Q: What does LDA give for the (110) surface of ZrAg2In [P4mm] (4.5 Å film) (remark: doubtful: it includes the strain energy of another functional's geometry)?
A: The surface energy per unit area is 1.4 J/m².

Q: What does r²SCAN+rVV10 give for the (110) surface of Al4NiPtIr2 [P4mm, #99] (t_film = 8.3 Å)?
A: The surface energy per unit area is 2.1 J/m².

Task: estimate the SG4 result for the (001) surface of HfBaS3 [Pnma, #62] (t_film = 10.4 Å) (remark: doubtful: it includes the strain energy of another functional's geometry).
Answer: surface energy per unit area 0.6 J/m²

Q: What does rev-vdW-DF2 give for the (110) surface of AlAu2 [Fm-3m, #225] (t_film = 8.5 Å) (remark: doubtful: it includes the strain energy of another functional's geometry)?
A: The surface energy per unit area is 1.1 J/m².

Q: What does HSE06 give for the (110) surface of MnWTa2 [Fm-3m, #225] (t_film = 11.1 Å) (remark: doubtful: it includes the strain energy of another functional's geometry)?
A: The surface energy per unit area is 2.1 J/m².

Q: What does r2SCAN give for the (100) surface of Co2SrSb2 [I4/mmm, #139] (t_film = 8.6 Å)?
A: The surface energy per unit area is 0.8 J/m².

Q: What does r2SCAN give for the (0001) surface of Co2Si3 [P-3m1] (4.6 Å film) (remark: doubtful: a missing or small moment may come from starting with too little spin, or none)?
A: The surface energy per unit area is 1.6 J/m².

Q: What does EAM (force field) give for the (010) surface of AgMo6 [Fmmm, #69] (t_film = 11.0 Å)?
A: The surface energy per unit area is 1.9 J/m².

Task: estimate the PBEsol result for the (11-20) surface of BiPtLa [P63mc, #186] (t_film = 4.7 Å).
Answer: surface energy per unit area 0.9 J/m²

Q: What does HSE06 give for the (10-10) surface of NiPtCo2Fe2 [P-3m1, #164] (t_film = 7.0 Å) (remark: doubtful: it includes the strain energy of another functional's geometry)?
A: The surface energy per unit area is 2.6 J/m².

Task: estimate the HSE06 result for the (100) surface of Al3Pd [Pnma, #62] (t_film = 10.1 Å) (remark: doubtful: it includes the strain energy of another functional's geometry).
Answer: surface energy per unit area 1.4 J/m²

Q: What does HSE06 give for the (010) surface of Bi2SnAu2 [P21/m, #11] (t_film = 6.5 Å) (remark: doubtful: it includes the strain energy of another functional's geometry)?
A: The surface energy per unit area is 0.3 J/m².

Task: estimate the HSE06 result for the (010) surface of BaPbHgO2Br2 [Cm] (6.2 Å film).
Answer: surface energy per unit area 0.3 J/m²

Task: estimate the LAK result for the (100) surface of Rb4OBr2 [I4/mmm, #139] (t_film = 8.1 Å) (remark: doubtful: it includes the strain energy of another functional's geometry).
Answer: surface energy per unit area 0.2 J/m²

Q: What does HISS give for the (11-20) surface of In2Pt4LaCa [P-6m2, #187] (t_film = 9.2 Å) (remark: doubtful: it includes the strain energy of another functional's geometry)?
A: The surface energy per unit area is 1.1 J/m².

Q: What does HSE06 give for the (100) surface of AuY5Se4 [I4/m, #87] (t_film = 4.5 Å) (remark: doubtful: it includes the strain energy of another functional's geometry)?
A: The surface energy per unit area is 0.9 J/m².

Task: estimate the r²SCAN+D3(BJ) result for the (010) surface of ordered In0.5Ga1.5NAs [Cm, #8] (t_film = 5.4 Å).
Answer: surface energy per unit area 0.4 J/m²

Q: What does HSE06 give for the (100) surface of SnInAu4Sb2 [I4/mmm, #139] (t_film = 11.3 Å) (remark: doubtful: it includes the strain energy of another functional's geometry)?
A: The surface energy per unit area is 0.3 J/m².

Q: What does PBEsol give for the (001) surface of Ca4PdIn [C2/c] (8.4 Å film)?
A: The surface energy per unit area is 0.7 J/m².

Q: What does rVV10 give for the (0001) surface of Au2Sb [P63/mmc, #194] (t_film = 8.6 Å) (remark: doubtful: it includes the strain energy of another functional's geometry)?
A: The surface energy per unit area is 1.2 J/m².

Task: estimate the r²SCAN+SOC result for the (100) surface of Pt2CaGeSi [P4/nmm, #129] (t_film = 10.6 Å).
Answer: surface energy per unit area 0.9 J/m²

Q: What does MACE-MPA-0 (machine-learned potential) give for the (110) surface of B1 ZnO (t_film = 4.5 Å)?
A: The surface energy per unit area is 1.6 J/m².

Q: What does EAM (force field) give for the (110) surface of ordered MgZr0.5Ti0.5 [P4mm, #99] (t_film = 6.3 Å)?
A: The surface energy per unit area is 1.0 J/m².

Task: estimate the MACE-MPA-0 (machine-learned potential) result for the (10-10) surface of Au3RhCa4 [R-3m, #166] (t_film = 7.2 Å).
Answer: surface energy per unit area 0.7 J/m²

Q: What does PBEsol give for the (110) surface of CrW3V4 [P4/mmm, #123] (t_film = 4.3 Å)?
A: The surface energy per unit area is 3.2 J/m².

Task: estimate the HSE06 result for the (100) surface of AgCu9 [C2/m] (4.0 Å film) (remark: doubtful: it includes the strain energy of another functional's geometry).
Answer: surface energy per unit area 1.5 J/m²

Task: estimate the HISS result for the (100) surface of Al5W2 [P4/mbm, #127] (t_film = 13.7 Å) (remark: doubtful: it includes the strain energy of another functional's geometry).
Answer: surface energy per unit area 2.4 J/m²

Task: estimate the HSE06 result for the (001) surface of Au2CsF7 [C2/c, #15] (t_film = 12.6 Å).
Answer: surface energy per unit area 0.1 J/m²

Q: What does TPSS give for the (110) surface of Al2AsBi [I-42d, #122] (t_film = 8.5 Å) (remark: doubtful: it includes the strain energy of another functional's geometry)?
A: The surface energy per unit area is 0.5 J/m².

Q: What does HSE06 give for the (100) surface of Mg2ZrRh [I4/mmm] (10.7 Å film) (remark: doubtful: it includes the strain energy of another functional's geometry)?
A: The surface energy per unit area is 1.3 J/m².

Task: estimate the HISS result for the (10-10) surface of In3CuPt2La3 [P-62m, #189] (t_film = 13.3 Å) (remark: doubtful: it includes the strain energy of another functional's geometry).
Answer: surface energy per unit area 1.2 J/m²

Task: estimate the r²SCAN+SOC result for the (101) surface of Sn4AuIr [P4/mmm, #123] (t_film = 11.3 Å) (remark: doubtful: it includes the strain energy of another functional's geometry).
Answer: surface energy per unit area 0.5 J/m²